Simulation summary

- the reaction CH3NCH* → CH3N* + CH* on Si-terminated hexagonal MoSi2(10-11): r2SCAN+rVV10//rev-vdW-DF2 (remark: the same calculation in rev-vdW-DF2 missed its lab check; the barrier may be too low, as DFT didn't follow the whole path) transition-state energy relative to the adsorbed reactant 1.19 eV
- the reaction AlH2(N(CH3)2)* → AlH(N(CH3)2)* + H* on Al-terminated θ-CuAl2(001): r2SCAN+rVV10//rev-vdW-DF2 (remark: the same calculation in rev-vdW-DF2 missed its lab check) transition-state energy relative to the adsorbed reactant 0.79 eV, transition-state energy relative to the gas-phase reactant -1.78 eV
- reaction cyclo[CH(SiH)CHCHCHCH]* → cyclo[CH(Si)CHCHCHCH]* + H* on Si-terminated ZrSi2(021) (axes c < a < b): RPBE//rev-vdW-DF2 (remark: the barrier may be too low, as DFT didn't follow the whole path) transition-state energy relative to the adsorbed reactant 0.07 eV
- CCH2CH2CCCH2CHC(ads) → CCH2CH2CCCHCHC(ads) + H(ads) on the Ru(0001) surface: rev-vdW-DF2 (remark: this method missed its lab check) transition-state energy relative to the adsorbed reactant 0.68 eV
- chain-C6(ad) → CCCC(ad) + C2(ad) on the Si termination of TaSi2(10-12), chain-C6: a chain of bare carbon atoms: RPBE//rev-vdW-DF2 transition-state energy relative to the adsorbed reactant 1.32 eV
- the reaction ring-C6* → chain-C6* on Al/Ni-terminated NiAl(110), chain-C6: a chain of bare carbon atoms, ring-C6: a ring of bare carbon atoms: RPBE//rev-vdW-DF2 transition-state energy relative to the adsorbed reactant 0.56 eV
- reaction Mo(CH2CHCH2)Cp(CO)2* → Mo(CH2CHCH)Cp(CO)2* + H* on Mo(110) precovered with 2.9 CH2CHCH2 per nm², lateral cell area: 1.75 nm²: rev-vdW-DF2 (remark: this method missed its lab check on clean surfaces' barriers; the layer rearranges into a higher form than its reference, and a lower one may exist; an adsorbed state may be short-lived; the search may have missed a lower arrangement of the layer; only an estimate, as no saddle converged) transition-state energy relative to the adsorbed reactant 0.27 eV
- Al(N(CH3)2)(Cp)_ads → Al(Cp)_ads + N(CH3)2_ads on CoAl(110) (Al/Co termination, Cp = cyclopentadienyl): optB88-vdW//rev-vdW-DF2 (remark: the same calculation in rev-vdW-DF2 missed its lab check) transition-state energy relative to the adsorbed reactant 0.96 eV
- the reaction RhI2* → RhI* + I* on Al/Rh-terminated RhAl(110): rev-vdW-DF2 (remark: this method missed its lab check) transition-state energy relative to the adsorbed reactant 0.55 eV
- reaction C2H2* → 2 CH* on Ir(111) precovered with 7.8 CH per nm², lateral cell area: 1.03 nm²: RPBE//rev-vdW-DF2 (remark: the barrier may be too high, as the path starts above the reactants' lowest state) transition-state energy relative to the adsorbed reactant 1.25 eV, ETS − E(separately adsorbed products) 1.34 eV
- reaction Co(iPr-amd)2* → Co(iPr-amd)* + iPr-amd* on Co(0001), iPr-amd: N,N'-diisopropylacetamidinate: RPBE//rev-vdW-DF2 (remark: may be bound too weakly, as this method favours another spin; DFT didn't follow the whole path; the reactant is unbound in this method, so this means little) transition-state energy relative to the adsorbed reactant 1.03 eV
- SiFN(CH3)2* decomposition to SiN(CH3)2* + F* on the Si termination of C49-TiSi2(021) in the a < c < b cell setting: RPBE//rev-vdW-DF2 transition-state energy relative to the adsorbed reactant 0.67 eV